r2SCAN+rVV10 gives TlRhO2 (space group P21/m) an effective mass of holes in a direction inclined at 26° to [101] of 4.5 m₀, an effective hole mass parallel to b of 5.0 m₀ and an effective mass of holes in a direction inclined at 9° to [10−1] of 12 m₀.